[r2SCAN, against HSE06's band edges] ordered Ba0.5Sr0.5O in P4/mmm, #123, Na substituting for Sr (Na_Sr): dopant acceptor level above the valence-band top = 0.25 eV, defect's deepest level, from the nearer band edge = 0.25 eV
[r2SCAN+rVV10] YBi3(AsO4)4 in P-4, #81: net magnetic moment = 0.00 μB/atom
[DFT-r2SCAN] V2W4O17 in C2/m: density = 5.60 g/cm³, energy above competing phases = 147 meV/atom, cohesive energy = 6.11 eV/atom
[DFT-r2SCAN] Ti11Mo5N15 in P4mm, #99: net magnetic moment = 0.00 μB/atom
[DFT-HSE06] Y4(P2Se6)3 in P321, #150: volume = 32.6 Å³/atom
[DFT-r2SCAN] Ca2TaN3 in C2/c: shear modulus = 45 GPa, Young's modulus = 114 GPa
[DFT-r2SCAN] La3Ga3Al2O12 in Ia-3d: volume = 12.3 Å³/atom
[DFT-r2SCAN] SrMgC4 in P42/nnm: formation energy = 0.14 eV/atom
[DFT-r2SCAN] Na6Cu7O14 in C2/m, #12 (remark: the magnetic order is undecided): net magnetic moment = 0.04 μB/atom
[r2SCAN+rVV10] ordered NbPtIn0.75Ga0.25 in P-43m, #215: net magnetic moment = 0.00 μB/atom
[DFT-r2SCAN] Hf2(O2)(PO4)2 in Cmce, #64: net magnetic moment = 0.00 μB/atom
[DFT-r2SCAN] Hf3Zr2Hg2C2N2 in R-3m, (0001) surface: work function = 4.41 eV
[DFT-r2SCAN] FeRuAl4 in F222, #22, (0 1 1) slab: surface energy = 1.86 J/m2
[DFT-r2SCAN] LiCaPd in P4/nmm, #129: density = 4.06 g/cm³, energy above competing phases = 27 meV/atom, cohesive energy = 3.06 eV/atom, states at Fermi level = 0.39 per eV per atom
[DFT-r2SCAN] MgTiS2 in P63/mmc, (10-13) surface (remark: may be polar): surface energy = 0.99 J/m2
[DFT-r2SCAN] TiAgAu in Pnma: formation energy = -0.26 eV/atom
[DD-r2SCANH with spin-orbit coupling] Cs2AgVTe4 in Fddd, #70: excess of the least direct gap over the band gap by DD-r2SCANH = 0.26 eV
[DFT-r2SCAN] Sr3SnSeS3 in R3m, #160: volume = 28.5 Å³/atom
[r2SCAN+rVV10] BaLa2PdPt2 in Pnma: bulk modulus = 68 GPa
[DFT-r2SCAN] LiHgGaS3 in Cc, #9, (0 1 0) slab: ionization energy = 6.36 eV
[DFT-HSE06] Bi9AuNb4W4O36 in Pm: calculated least direct gap = 2.54 eV
[DFT-HSE06] Cs2PbTe2 in Ibam: calculated band gap = 2.14 eV
[DFT-r2SCAN] SnB2O4 in R-3, #148: bulk modulus = 13 GPa
[DFT-HSE06] B3As2O6F3 in R-3c, #167: calculated least direct gap = 6.59 eV, calculated band gap with spin-orbit coupling = 6.57 eV, density = 2.36 g/cm³, energy above competing phases = 41 meV/atom
[r2SCAN+rVV10] CsScO(CN2) in P4/nmm, (001) surface: surface energy = 0.20 J/m2
[DFT-HSE06] ZnGa2Ge2Te2S in P-3m1, #164: calculated least direct gap = 1.39 eV, calculated band gap with spin-orbit coupling = 1.25 eV
[DFT-r2SCAN] ordered Zr2Si2AsSe0.5S0.5 in P4mm, #99: formation energy = -1.03 eV/atom
[r2SCAN+D4] LiUO3Cl in Imma, #74: density = 4.93 g/cm³
[DFT-r2SCAN] ZnBe2S3 in P61, #169: net magnetic moment = 0.00 μB/atom
[r2SCAN+rVV10] Ru2ZrGe in Fm-3m, #225: formation energy = -0.68 eV/atom
[DFT-r2SCAN] ScGa3O6 in R3, #146: volume = 10.1 Å³/atom
[DFT-r2SCAN] Er3Ni7B2 in P63/mmc, #194: shear modulus = 78 GPa, Young's modulus = 200 GPa